According to DFT-PBEsol, MnFePtNi9 (space group Amm2) has an energy of formation of -0.06 eV/atom.
At the MACE-MPA-0 (machine-learned potential) level, ordered In0.6Al0.4As0.8P0.2 (space group R3m) shows an energy of formation of -0.32 eV/atom.
At the DFT (LDA) level, AuTlSe2 (space group I-4m2) shows an energy of formation of 0.04 eV/atom.
According to DFT-PBE, MnFePt (space group I4mm) has an energy of formation of -0.08 eV/atom.